Task: estimate the rVV10 result for MoSn4S10 (space group P-3m1) (at 4 GPa) (remark: doubtful: the average over energy may be far from the value at the Fermi level itself, and can even change the other way).
Answer: mean density of states in a window of roughly ±0.4 eV centred on EF 0.203 states/eV per atom

Task: estimate the r2SCAN result for monoclinic NbMoO4 (space group #12).
Answer: mean density of states in a window of roughly ±0.4 eV centred on EF 0.278 states/eV per atom

Task: estimate the WC result for Li8TaO6 (space group R-3) (remark: doubtful).
Answer: mean density of states in a window of roughly ±0.4 eV centred on EF 0.285 states/eV per atom

Q: What does PBEsol give for orthorhombic Ti3NbCo12 (space group #65) (at 2.5 GPa)?
A: The mean density of states in a window of roughly ±0.4 eV centred on EF is 1.244 states/eV per atom.

Task: estimate the PBEsol result for α-Ti3C2Al.
Answer: mean density of states in a window of roughly ±0.4 eV centred on EF 0.323 states/eV per atom

Q: What does GFN1-xTB (tight binding) give for hexagonal W3NbS8 (space group #187) (biaxial ε∥ = +3%, (0001) plane)?
A: The mean density of states in a window of roughly ±0.4 eV centred on EF is 0.261 states/eV per atom, the elastic strain energy is 19.59 meV atom⁻¹ and the mean in-plane stress (negative in compression) is 5.791 GPa.

Task: estimate the LDA result for monoclinic W3MoS2Te6 (space group #6).
Answer: mean density of states in a window of roughly ±0.4 eV centred on EF 0.320 states/eV per atom

Task: estimate the AM05 result for hexagonal Zr6AlSiC4 (space group #187) (in the Ti6AlSiC4 lattice).
Answer: mean density of states in a window of roughly ±0.4 eV centred on EF 0.337 states/eV per atom